First-principles data

Q: What does r²SCAN give for CaCd4Ge3 (No. 123) (no spin)?
A: The formation energy is -0.13 eV atom⁻¹.

Task: estimate the r2SCAN, from the optical spectrum result for RbAu5 (No. 191).
Answer: intraband plasma frequency 5.21 eV

Task: estimate the r²SCAN result for MoTcZn (P4/mmm) (no spin).
Answer: average volume per atom 14.6 A^3/atom

Task: estimate the HSE result for KBeVO4 (No. 82).
Answer: calculated minimum vertical gap between the valence and conduction bands 5.14 eV

Task: estimate the rev-vdW-DF2 result for KNaBaH4 (I4mm).
Answer: formation energy -0.39 eV atom⁻¹

Q: What does r²SCAN give for B2CN (No. 115)?
A: The formation energy is -0.41 eV atom⁻¹.

Q: What does r2SCAN+rVV10, from the Fermi surface give for Ca4IrN3 (No. 11)?
A: The mean intraband plasma frequency is 3.47 eV.

Task: estimate the r2SCAN+rVV10 result for RbIr2Sb2 (I4/mmm).
Answer: mass density 9.16 g/cc, decomposition energy (negative if stable) 24 meV atom⁻¹, atomization energy per atom 4.66 eV atom⁻¹ and D(EF) 0.31 per eV per atom

Q: What does PBEsol, at 300 K with vibrations give for LuGaTe2 (Fd-3m)?
A: The atomic volume at room temperature with phonon contributions (PBEsol) is 29.13 A^3/atom.

Q: What does r²SCAN give for Mg3TeO6 (No. 148)?
A: The mass density is 4.47 g/cc and the atomization energy per atom is 4.78 eV atom⁻¹.
Experimentally, Mg3TeO6 (R-3) has a density of 4.47 g/cm³ (rhombohedral Mg3TeO6 type, X-ray density).

Q: What does r2SCAN+rVV10 give for Cs2Br3Cl3 (No. 26)?
A: The net spin moment is 0.00 μB per atom.

Q: What does r²SCAN give for CoRh2Zn (No. 225)?
A: The mass density is 10.40 g/cc, the atomization energy per atom is 4.48 eV atom⁻¹ and the D(EF) is 0.796 per eV per atom.

Task: estimate the r²SCAN result for Sr2W2O3N3 (No. 166).
Answer: average volume per atom 12.6 A^3/atom

Q: What does PBEsol, on the structure from r2SCAN+rVV10 give for KGe5As5P2 (No. 26)?
A: The clamped-ion dielectric permittivity within GGA-PBEsol is 8.81.

Q: What does r2SCAN+rVV10 give for Pt3HgIn2 (No. 191)?
A: The average volume per atom is 20.3 A^3/atom.

Q: What does r²SCAN give for chalcopyrite-type CuFeSe2?
A: The effective hole mass mh* along the direction of largest mass is 1.37 m₀, the energy separation to the next band at the valence band maximum is 0.09 eV, the smallest vertical gap to the next band up among states near the conduction band edge is 0.06 eV and the smallest energy separation to the next band among states near the valence band maximum is 0.01 eV.